* Ba3Au2Zn2P4 [P-3m1, trigonal]: MACE-MPA-0 (machine-learned potential) min. optical phonon freq. at Γ (imag. as negative) 38.20 cm-1
* MgIr2Ga2 [P4/mbm, tetragonal]: DFT-PBEsol min. optical phonon freq. at Γ (imag. as negative) 41.23 cm-1
* BaCaV2O7 [C2, monoclinic]: PET-OMAD-S (machine-learned potential) min. optical phonon freq. at Γ (imag. as negative) 41.27 cm-1
* AgAuAl2O4 [C2]: MACE-MPA-0+D3(BJ) (machine-learned potential) min. optical phonon freq. at Γ (imag. as negative) 63.60 cm-1
* BeAg2HfS4 [I-42m, tetragonal]: DFT-PBEsol min. optical phonon freq. at Γ (imag. as negative) 37.45 cm-1
* LiInGeS4 [I-4, tetragonal]: PBEsol+D3 min. optical phonon freq. at Γ (imag. as negative) 87.62 cm-1
* Zr4Ti2VBi [Amm2]: DFT-PBEsol min. optical phonon freq. at Γ (imag. as negative) 65.19 cm-1
* Mo3NbC2N2 [R-3m]: PET-MAD-S 1.6 (machine-learned potential) min. optical phonon freq. at Γ (imag. as negative) -64.79 cm-1
* CoPtNiGa [P4/nmm, tetragonal]: MACE-MPA-0 (machine-learned potential) min. optical phonon freq. at Γ (imag. as negative) 69.41 cm-1
* La2Au3AlSn4 [P-4m2, tetragonal]: PET-OMAD-S (machine-learned potential) min. optical phonon freq. at Γ (imag. as negative) -61.59 cm-1
* Ag3In5 [Pmmm, orthorhombic]: PET-MAD-S 1.6 (machine-learned potential) min. optical phonon freq. at Γ (imag. as negative) 17.85 cm-1
* Cr7Si [Pm-3, cubic]: DFT (LDA) min. optical phonon freq. at Γ (imag. as negative) 174.6 cm-1
* LiVOsSn [F-43m, cubic]: PET-OMAD-S (machine-learned potential) min. optical phonon freq. at Γ (imag. as negative) 172.4 cm-1
* P9Se4S2 [P-1, triclinic]: PET-OMAD-S (machine-learned potential) min. optical phonon freq. at Γ (imag. as negative) -43.69 cm-1
* SrAg2Se2 [C2/c]: DFT-PBEsol (remark: doubtful: it relaxed to a cell whose proportions differ from the given one's by over 8%) min. optical phonon freq. at Γ (imag. as negative) -25.99 cm-1
* Si2H2Cl4 [P21/c], at 6 GPa: rVV10 min. optical phonon freq. at Γ (imag. as negative) 61.51 cm-1
* RuRh4Si5 [Cmmm]: PET-OMat-S (machine-learned potential) min. optical phonon freq. at Γ (imag. as negative) 19.91 cm-1
* Sr3Bi2Te6 [R-3m, rhombohedral]: MACE-MPA-0+D3(BJ) (machine-learned potential) min. optical phonon freq. at Γ (imag. as negative) 27.83 cm-1
* LiGe6 [Cmcm]: PET-OMat-S (machine-learned potential) min. optical phonon freq. at Γ (imag. as negative) -119.0 cm-1
* ScAsTe [P4/nmm, tetragonal]: DFT (LDA) min. optical phonon freq. at Γ (imag. as negative) 75.44 cm-1
* Sn2Cd6Se6TeS [Imm2, orthorhombic]: PET-OMat-S (machine-learned potential) min. optical phonon freq. at Γ (imag. as negative) -37.86 cm-1
* C3H20N4S10 [Fmm2, orthorhombic]: rVV10 min. optical phonon freq. at Γ (imag. as negative) 19.22 cm-1
* FeMn2S4 [C2/m, monoclinic]: SevenNet-l3i5 (machine-learned potential) min. optical phonon freq. at Γ (imag. as negative) 117.3 cm-1
* BaAgCl6 [C2/m, monoclinic]: PET-MAD-S 1.6 (machine-learned potential) min. optical phonon freq. at Γ (imag. as negative) 42.34 cm-1